crystal, space group, method, remark, ΔE_mix vs. Pmma ReFe and Pmma PtFe [meV atom⁻¹]
Fe4PtRe3, "Fmm2, no. 42", HISS, doubtful: it includes the strain energy of another functional's geometry, 421.1